Calculated properties

Task: estimate the MACE-MPA-0 (machine-learned potential) result for ordered In₀.₂₅Ga₀.₂₅Al₀.₅Sb (Pm, monoclinic).
Answer: lowest optical-branch frequency at the BZ center (negative for an imaginary mode) 40.97 1/cm

Q: What does PET-MAD-S 1.6 (machine-learned potential) give for Ga5 Ge1 Zn2 (P3m1, trigonal)?
A: The elastic stiffness constant C11 is 79.52 GPa, the elastic stiffness constant C12 is 49.83 GPa, the elastic stiffness constant C13 is 44.37 GPa, the elastic stiffness constant C33 is 108.7 GPa and the elastic stiffness constant C44 is 8.55 GPa.

Q: What does PET-OMat-S (machine-learned potential) give for Pt1 Ti1 (Pm3̄m, cubic) (cell parameters taken from NiTi)?
A: The elastic stiffness constant C11 is 300.0 GPa, the elastic stiffness constant C12 is 383.3 GPa and the elastic stiffness constant C44 is 101.1 GPa.

Q: What does MS2 give for cubic hafnium(IV) oxide (Fm3̄m, cubic) (remark: doubtful: it includes the strain energy of another functional's geometry)?
A: The E_f is -3.5 eV per atom.
Experiment gives HfO2 (phase not stated) a formation enthalpy of -271.1 kcal/mol (298 K).